Calculated properties

## BeZn3SeS3 (space group R3m)
PET-MAD-S 1.6 (machine-learned potential) results
G_H: 40.27 GPa
Hill-averaged Young's modulus: 102.5 GPa
largest normal-mode wavenumber at the simulation cell's Brillouin-zone center: 498.4 cm-1
mixing energy relative to BeZn3Se4 and BeZn3S4 in the P-43m structure: 9.193 meV per atom
Voigt-Reuss-Hill Poisson ratio ν_VRH: 0.273
v_L (polycrystal): 5.558 km/s

## RhAuGa3 (space group C2/m, No. 12)
PET-MAD-S 1.6 (machine-learned potential) results
remark: doubtful
G_H: 32.66 GPa
Hill-averaged Young's modulus: 88.91 GPa
Voigt-Reuss-Hill Poisson ratio ν_VRH: 0.361
v_L (polycrystal): 3.838 km/s
polycrystalline transverse sound velocity: 1.789 km/s
Debye temperature from elastic wave velocities: 235.3 K

## InGaAl6P4As4 (space group Imm2, No. 44)
PET-OMat-S+D3(BJ) (machine-learned potential) results
G_H: 39.87 GPa
Hill-averaged Young's modulus: 101.8 GPa
largest normal-mode wavenumber at the simulation cell's Brillouin-zone center: 421.6 cm-1
mixing energy relative to InAl3P2As2 and GaAl3P2As2 in the Amm2 structure: 2.044 meV per atom
Voigt-Reuss-Hill Poisson ratio ν_VRH: 0.276
Vickers hardness predicted by an empirical model: 6.020 GPa

## BaTa2Se6 (space group C2/m, No. 12)
PET-MAD-S 1.6 (machine-learned potential) results
G_H: 13.48 GPa
Hill-averaged Young's modulus: 35.63 GPa
largest normal-mode wavenumber at the simulation cell's Brillouin-zone center: 280.9 cm-1
Voigt-Reuss-Hill Poisson ratio ν_VRH: 0.321
v_L (polycrystal): 2.956 km/s
polycrystalline transverse sound velocity: 1.517 km/s

## Ti5Al (space group Cmmm)
PET-MAD-S 1.6 (machine-learned potential) results
G_H: 48.16 GPa
Hill-averaged Young's modulus: 124.5 GPa
Voigt-Reuss-Hill Poisson ratio ν_VRH: 0.292
v_L (polycrystal): 6.136 km/s
polycrystalline transverse sound velocity: 3.325 km/s
Debye temperature from elastic wave velocities: 430.3 K

## Sc3Mn2IrSn3 (space group Amm2)
PET-OMat-S (machine-learned potential) results
G_H: 42.54 GPa
Hill-averaged Young's modulus: 108.8 GPa
largest normal-mode wavenumber at the simulation cell's Brillouin-zone center: 234.2 cm-1
Voigt-Reuss-Hill Poisson ratio ν_VRH: 0.279
v_L (polycrystal): 4.353 km/s
polycrystalline transverse sound velocity: 2.410 km/s

## La8P4Se3 (space group C2/m, No. 12)
PET-OMat-S (machine-learned potential) results
G_H: 32.97 GPa
Hill-averaged Young's modulus: 83.44 GPa
largest normal-mode wavenumber at the simulation cell's Brillouin-zone center: 261.7 cm-1
Voigt-Reuss-Hill Poisson ratio ν_VRH: 0.266
v_L (polycrystal): 4.326 km/s
polycrystalline transverse sound velocity: 2.444 km/s

## BaSrVO4 (space group Cmcm, No. 63)
PET-OMat-S (machine-learned potential) results
G_H: 53.38 GPa
Hill-averaged Young's modulus: 135.4 GPa
largest normal-mode wavenumber at the simulation cell's Brillouin-zone center: 783.1 cm-1
mixing energy relative to Sr2VO4 and Ba2VO4 in the I4/mmm structure: 17.78 meV per atom
Voigt-Reuss-Hill Poisson ratio ν_VRH: 0.268
v_L (polycrystal): 5.577 km/s

## Mo8CP3 (space group P422, No. 89)
PET-OMat-S (machine-learned potential) results
G_H: 63.18 GPa
Hill-averaged Young's modulus: 174.1 GPa
largest normal-mode wavenumber at the simulation cell's Brillouin-zone center: 428.9 cm-1
mixing energy relative to Mo2P and Mo2C in the I4/mcm structure: 52.95 meV per atom
Voigt-Reuss-Hill Poisson ratio ν_VRH: 0.377
v_L (polycrystal): 6.037 km/s

## SnGe5Si5C (space group Cm)
PET-OMat-S (machine-learned potential) results
G_H: 45.02 GPa
Hill-averaged Young's modulus: 111.8 GPa
largest normal-mode wavenumber at the simulation cell's Brillouin-zone center: 515.2 cm-1
mixing energy relative to Sn6Si5C and Ge6Si5C in the Cm structure: 38.88 meV per atom
Voigt-Reuss-Hill Poisson ratio ν_VRH: 0.241
Vickers hardness predicted by an empirical model: 6.798 GPa

## Ba3SrCu2As2O2 (space group Pm, No. 6)
MACE-MPA-0 (machine-learned potential) results
G_H: 27.65 GPa
Hill-averaged Young's modulus: 69.99 GPa
largest normal-mode wavenumber at the simulation cell's Brillouin-zone center: 374.6 cm-1
mixing energy relative to Ba2CuAsO and Sr2CuAsO in the P21/m structure: 16.98 meV per atom
Voigt-Reuss-Hill Poisson ratio ν_VRH: 0.266
v_L (polycrystal): 3.930 km/s

## AgZn2GaTe4 (space group Pm, No. 6)
PET-MAD-S 1.6 (machine-learned potential) results
G_H: 17.02 GPa
Hill-averaged Young's modulus: 45.23 GPa
largest normal-mode wavenumber at the simulation cell's Brillouin-zone center: 216.3 cm-1
Voigt-Reuss-Hill Poisson ratio ν_VRH: 0.328
v_L (polycrystal): 3.428 km/s
polycrystalline transverse sound velocity: 1.732 km/s

## Cs2AcYTe4 (space group Imm2)
MACE-MPA-0 (machine-learned potential) results
G_H: 14.08 GPa
Hill-averaged Young's modulus: 35.44 GPa
largest normal-mode wavenumber at the simulation cell's Brillouin-zone center: 161.0 cm-1
mixing energy relative to CsAcTe2 and CsYTe2 in the P63/mmc structure: 14.21 meV per atom
Voigt-Reuss-Hill Poisson ratio ν_VRH: 0.259
v_L (polycrystal): 2.881 km/s

## NaLiB2C2 (space group Pmm2, No. 25)
r2SCAN results
G_H: 111.5 GPa
Hill-averaged Young's modulus: 267.9 GPa
mixing energy relative to NaBC and LiBC in the P-6m2 structure: 36.25 meV per atom
Voigt-Reuss-Hill Poisson ratio ν_VRH: 0.202
v_L (polycrystal): 11.14 km/s
polycrystalline transverse sound velocity: 6.809 km/s

## Na4AgCl5 (space group R-3m, No. 166)
PET-MAD-S 1.6 (machine-learned potential) results
G_H: 14.58 GPa
Hill-averaged Young's modulus: 37.87 GPa
Voigt-Reuss-Hill Poisson ratio ν_VRH: 0.298
v_L (polycrystal): 4.215 km/s
polycrystalline transverse sound velocity: 2.260 km/s
Debye temperature from elastic wave velocities: 268.5 K

## Sb2Te5 (space group C2/m, No. 12)
rVV10 results
G_H: 8.08 GPa
Hill-averaged Young's modulus: 20.78 GPa
Voigt-Reuss-Hill Poisson ratio ν_VRH: 0.286